{"formula": "AlLiP2Se6", "sg": "P-31c", "xc": "HSE06", "calculated direct gap Eg^dir [eV]": 2.93, "calculated band gap including spin-orbit coupling [eV]": 2.77}
{"formula": "Sc2Ge3Br12", "sg": "P-31m", "xc": "HSE06", "calculated band gap [eV]": 3.13}
{"formula": "Zr2Si3Sb", "sg": "Cmcm", "case": "(010) facet, slab: large", "xc": "r2SCAN", "meta-GGA (r2SCAN) adsorption energy for *H [eV]": -0.16, "*CO adsorption energy ΔE from r2SCAN [eV]": -0.44, "r2SCAN adsorption energy of H relative to that of CO [eV]": 0.27}
{"formula": "Re4HfY", "sg": "P63mc", "case": "(20-23) facet", "xc": "r2SCAN", "γ_surf [J/m^2]": 2.86}